Calculated properties

clean Ru(0001), reaction [C8H18O3P]H* + Ru(EtCp)2 → [C8H18O3P]Ru(EtCp)* + EtCpH (Ru(EtCp)2 = bis(ethylcyclopentadienyl)ruthenium) at a full inhibitor layer of octylphosphonic acid (bound by OctPO3H2 → PC8H18O3* + ½ H2; 5.7 per nm²), at a gas pressure of 10 Pa, in a 1.57 nm² simulation cell by transition-state theory on rev-vdW-DF2//r2SCAN+rVV10 (remark: not checked against measurements; a lower path may exist; an inhibitor lifts off the surface, over an unknown barrier; from a constrained structure, not a true saddle; the final products' energy is unknown; with estimated vibrations) → log10 of the net turnover frequency in s⁻¹ at 150 °C, neglecting competing reactions -138.1, log10 of the net turnover frequency in s⁻¹ at 250 °C, neglecting competing reactions -112.1, log10 of the net turnover frequency in s⁻¹ at 350 °C, neglecting competing reactions -94.3
clean W(110), reaction [C4H9S]* + SiH(NMe2)3 → NMe2* + [C4H9S]SiH(NMe2)2 (SiH(NMe2)3 = tris(dimethylamino)silane) at a full inhibitor layer of butanethiol (bound by BuSH → C4H9S* + ½ H2; 6.1 per nm²), at a gas pressure of 10 Pa, in a 1.48 nm² simulation cell by transition-state theory on r2SCAN+rVV10 (remark: not checked against measurements; from a constrained structure, not a true saddle; the final products' energy is unknown; with estimated vibrations) → log10 of the net turnover frequency in s⁻¹ at 150 °C, neglecting competing reactions -116.6, log10 of the net turnover frequency in s⁻¹ at 250 °C, neglecting competing reactions -95.1, log10 of the net turnover frequency in s⁻¹ at 350 °C, neglecting competing reactions -80.5
amine-functionalized monoclinic HfO<sub>2</sub>(001) bearing 3.8 bridging NH<sub>2</sub> and 3.8 bridging OH groups per square nanometer, reaction MoO2Cl2 → MoO2Cl(H)* + Cl* (addition of the surface's O-H to its oxo ligand, with what it took from the surface in brackets, in which further bonds part too), at a gas pressure of 10 Pa, in a 1.06 nm² simulation cell by transition-state theory on ωB97M-V//r2SCAN+rVV10 (remark: r2SCAN+rVV10 missed its lab check on sticking probabilities; a lower path may exist; other bonds change too; the product can fall back, so it assumes a further step that takes 1 s; the saddle may be that of another motion; the slab has a lower form; with estimated vibrations) → log10 of the net turnover frequency in s⁻¹ at 150 °C, neglecting competing reactions -2.8, log10 of the net turnover frequency in s⁻¹ at 250 °C, neglecting competing reactions -1.2, log10 of the net turnover frequency in s⁻¹ at 350 °C, neglecting competing reactions -1.0, log10 of the net turnover frequency in s⁻¹ at 450 °C, neglecting competing reactions -1.5
TiN(100) (clean surface), reaction [C6H13S]* + Mo(CO)6 → [C6H13S]Mo(CO)5* + CO at a full inhibitor layer of hexanethiol (bound by HexSH → C6H13S* + ½ H2; 5.6 per nm²), less one molecule per cell,, at a gas pressure of 10 Pa, in a 1.78 nm² simulation cell by transition-state theory on rev-vdW-DF2//r2SCAN+rVV10 (remark: not checked against measurements; a higher saddle may lie on the way; from a constrained structure, not a true saddle; other bonds change too; with estimated vibrations) → log10 of the net turnover frequency in s⁻¹ at 150 °C, neglecting competing reactions -35.2, log10 of the net turnover frequency in s⁻¹ at 250 °C, neglecting competing reactions -28.9, log10 of the net turnover frequency in s⁻¹ at 350 °C, neglecting competing reactions -24.5
α-cristobalite SiO2(101) with 4.9 OCH3 per nm², reaction Ru(tmm)(CO)3 → Ru(tmm)(CO)2* + CO (Ru(tmm)(CO)3 = tricarbonyl(trimethylenemethane)ruthenium), 1.63 nm² cell, gas at 10 Pa by transition-state theory on optB88-vdW//r2SCAN+rVV10 (remark: r2SCAN+rVV10 missed its lab check on sticking probabilities) → log10 of the net turnover frequency in s⁻¹ at 150 °C, neglecting competing reactions -13.9, log10 of the net turnover frequency in s⁻¹ at 250 °C, neglecting competing reactions -11.3, log10 of the net turnover frequency in s⁻¹ at 350 °C, neglecting competing reactions -9.4, log10 of the net turnover frequency in s⁻¹ at 450 °C, neglecting competing reactions -8.1
clean Cu(111), reaction C4H3S* + H2 → thiophene + H* at a full inhibitor layer of thiophene (bound by thiophene → C4H3S* + ½ H2; 4.7 per nm²), at a gas pressure of 10 Pa, in a 1.48 nm² simulation cell by transition-state theory on rev-vdW-DF2//r2SCAN+rVV10 (remark: r2SCAN+rVV10 missed its lab check on layers' densities and losses; the loss may only thin the layer) → log10 of the net turnover frequency in s⁻¹ at 150 °C, neglecting competing reactions -10.0, log10 of the net turnover frequency in s⁻¹ at 250 °C, neglecting competing reactions -7.6, log10 of the net turnover frequency in s⁻¹ at 350 °C, neglecting competing reactions -6.0, log10 of the net turnover frequency in s⁻¹ at 450 °C, neglecting competing reactions -4.8